| Formula | Case | Theory | Remark | Adsorption energy (negative if bound) [eV] |
|---|---|---|---|---|
| AlMe3 adsorbed on fluorinated β-Ga2O3(010), with 2.9 terminal F and 8.7 bridging F per nm² | coverage 0.73 per nm², intact | r²SCAN+rVV10 | not checked against measurements; partly dissociated, with a bond stretched by over 18%; counts from the monomer, though the vapour can be largely dimers; the surface is metastable, as it has a lower form; at best metastable, as a reacted form is lower in r2SCAN+rVV10 | -2.13 |